{"formula": "InGaZnO4 (amorphous, 6.9 surface OH per nm²)", "case": "surface Ga atom (bonded to 3 O, and to O of the adsorbate; 1.2 Å below the adsorbate-free surface's top heavy atom) beside reacted MeOH (split into CH3O (on Ga) and H (on O)), θ = 0.86 nm⁻²", "xc": "r2SCAN ΔSCF on r2SCAN+rVV10 geometries", "remark": "its lab check passed, but had no case like this; one small patch, and a learned potential made the glass; the surface is metastable, as it has a lower form; other products may be lower", "Ga 2p3/2 core-level shift with respect to the substrate line [eV]": 0.36, "initial-state contribution to the Ga 2p3/2 core-level shift relative to the substrate peak [eV]": -0.09, "Ga 2p3/2 XPS shift due to final-state effects, measured from the substrate's own peak [eV]": 0.45}